First-principles data

[DFT (r2SCAN)] amorphous In-Ga-O with In:Ga = 3:1, O atom (bonded to 2 In and 1 Ga; 3.51 Å from the defect) at an O vacancy holding one H (charge -1; as H on metal; the missing O was bonded to 2 In and 1 Ga; nearest metals In at 2.0 Å, In at 2.0 Å, In at 3.4 Å, In at 3.4 Å and In at 3.5 Å) (remark: not checked against measurements; a learned potential made the glass; metals trap two of the electrons, and in HSE06 such forms are almost never as stable as charge +1; without the cell's charged background, about 0.2 eV higher per unit of positive charge; with the core hole its sign may differ): initial-state contribution to the O 1s binding energy shift from the average over O atoms in the defect-free film = -0.09 eV, initial-state O 1s core-level shift (CLS) from the same atom's binding energy in the pristine structure = -0.03 eV
[DFT (r2SCAN)] GaN (hexagonal, P63mc) with 6.25% Sn occupancy on the Ga site (2.7×10²¹ cm⁻³), regularly spaced neutral dopants, constrained to the pristine r2SCAN cell, no SO coupling (remark: the same calculation in HSE06 missed its lab check): m*_opt ∥ c (undoped host, rigid bands, same n) = 0.593 m_e, conductivity effective mass perpendicular to c (pristine host, rigid-band model, same electron density) = 0.663 m_e
[transition-state theory on optB88-vdW//r2SCAN+rVV10 (no better than guessing on published processes)] bare W(110) versus amorphous Si3N4 with 4.3 NH2 and 4.3 NH per nm², initial uptake of HfI4 with no inhibitor, precursor at 10 Pa (remark: r2SCAN+rVV10 missed its lab check on sticking probabilities; first steps on ideal surfaces, not a film's selectivity; one patch of a glass that a learned potential made; the slab has a lower form; this approach missed its lab check on selectivity; uptake on Si3N4 may be too high; uptake on W(110) may be too high): log10 uptake rate on W(110) minus log10 uptake rate on Si3N4 at 150 °C = 0.0, log10 uptake rate on W(110) minus log10 uptake rate on Si3N4 at 250 °C = 0.0, log10 uptake rate on W(110) minus log10 uptake rate on Si3N4 at 350 °C = 0.0
[DFT (r2SCAN)] Cu substituting for Al at the (101)[010] symmetric tilt grain boundary in θ-CuAl2, one antisite atom per 0.92 nm² (remark: not checked against measurements; a lower structure of the clean boundary exists): Rice-Wang change in cleavage energy per antisite atom, negative when the antisite atom embrittles, with the atom kept in the surface site it has on cleavage = 0.58 eV, change in the work of separation per area (antisite atom left where the cleavage finds it) = 0.10 J/m², free-surface segregation energy from a substitutional site in bulk CuAl2 (negative if bound) (antisite atom left where the cleavage finds it) = 0.04 eV
[optB88-vdW//rev-vdW-DF2] *N2H4 + *O → *NH2NH + *OH on Mo(321) (remark: not checked against measurements): ΔEr (each adsorbed species calculated separately) = -0.37 eV
[LAK on r2SCAN geometries] InGaZnO4 (amorphous), Ga atom (bonded to 4 O; 3.11 Å from the defect) at interstitial H (charge -1; as a hydroxyl; nearest metals Zn at 2.4 Å, Ga at 2.5 Å, Ga at 2.7 Å, Zn at 2.9 Å and Zn at 2.9 Å) (remark: such values missed their lab check; a learned potential made the glass; it may ionize in a larger cell; metals trap two of the electrons, and in HSE06 such forms are almost never as stable as charge +1): ⁷¹Ga quadrupolar coupling constant C_Q = 39.9 MHz
[DFT (PBEsol)] As1 Ga1, oxygen interstitial migration, path: the lowest for long-range travel, charge 0: Em = 1.34 eV
[HSE06-D3//r2SCAN+rVV10] atomic H adsorbed on α-cristobalite SiO2(101) with 4.9 F per nm², adsorbate surface density 0.61 × 10¹⁸ m⁻² (remark: not checked against measurements): Ead (negative values indicate attraction to the surface) = -0.04 eV, adsorption energy E_ads, with ½ E(H2) as the adsorbate reference = 2.23 eV
[DD-RSH-CAM] B20 RuSi, Sn_Si (remark: a charge may not be stable; a further charge may be stable; this method missed its lab check): lower end of the stable charge-state range = -1 e
[hybrid DFT (HSE06)] rutile TiO2 (P42/mnm), Ga on Ti's site, charge 0, spin 1/2, about C1 symmetry, nucleus: O with 3 Ti at 1.92 to 2.04 Å, 2.74 Å from the atom with the most spin, mean of 2 alike: ¹⁷O HFC principal value Aii (lowest in magnitude) = 0.28 MHz, ¹⁷O principal hyperfine coupling constant (middle by magnitude) = 0.37 MHz, principal component of A(¹⁷O) with the largest absolute value = -10.4 MHz, core-polarization contribution to the ¹⁷O isotropic hyperfine coupling constant = 2.87 MHz
[ωB97M-V//r2SCAN+rVV10] Ta(NtBu)(NEtMe)3 adsorbed on hydroxylated α-Al2O3(0001), with 15.3 bridging OH per nm², coverage 0.73 × 10¹⁴ cm⁻², molecular state (remark: not checked against measurements): Ead (negative values indicate attraction to the surface) = -1.26 eV
[r2SCAN-D4/SMD//B3LYP-D4] the aqueous reaction Si(OH)3(C≡CH) + H2O → C2H2 + Si(OH)4, undissociated molecules at 1 mol/L in pure water, no explicit solvent (remark: checked against only a few measurements): ΔrG(25 °C) = -66.5 kJ/mol